Simulation summary

zinc-blende GaAs (space group F-43m), O on As's site next to Te on As's site, charge +1, spin 1/2, about C1 symmetry, nucleus: Ga with 1 O at 1.97 Å, 2 As at 2.44 to 2.48 Å and 1 Te at 2.74 Å, 3.84 Å from the atom with the most spin by r²SCAN on HSE06 geometries (remark: this charge is never the stable one) -> N↑ − N↓ in the atom's Voronoi cell 0.030 electrons